Simulation summary

HSE06 hybrid DFT run on monoclinic Cd3 Mg1 Se4 Te2 Zn2 (Cm) finished: computed Eg = 1.7 eV
r2SCAN meta-GGA run on orthorhombic Co1 Fe1 Ga2 Hf1 Ir2 Ni1 (I212121) finished: computed Eg = 0.0 eV
HSE06 hybrid DFT run on Cr1 Nb1 Ru1 Ta1, (110) film, thickness ~11 Å, Mn replacing the outermost Cr atoms finished: computed Eg = 0.0 eV
sX-LDA run on KSnH (Ama2), (100) surface, 14.0 Å film finished: computed Eg = 0.3 eV
r2SCANh run on InGaAs2 (Cmmm) finished: computed Eg = 1.0 eV; vs observed: Ga0.5In0.5As (alloy, F-43m): band gap = 0.72 eV (polycrystal, 300 K, direct, n = 5e16 to 2.5e18 cm-3, photoconductivity)
DFT (PBEsol) run on cubic H4 K3 Na1 (Pm-3m) finished: computed Eg = 2.0 eV
HISS run on (010) monoclinic Cd2 Hg2 S1 Te3 surface (Cm), 9.0 Å slab finished: computed Eg = 2.0 eV
HSE12s run on rhombohedral Ag4 Cu1 (R-3m) finished: computed Eg = 0.0 eV